1. Ge(OSiH₃)₂(SiH₃)-SiH₃(aq), pre-attack state, target bond denoted by the dash: ωB97M-V/SMD//B3LYP-D4 Ge-Si Wiberg bond order (bond to the leaving group) 0.93, IAO atomic charge at the Ge centre 0.85 e, IAO charge q(Si) of the leaving atom 0.42 e, HOMO energy level (E_HOMO) -9.340 eV, ε_LUMO (orbital may be diffuse) 0.742 eV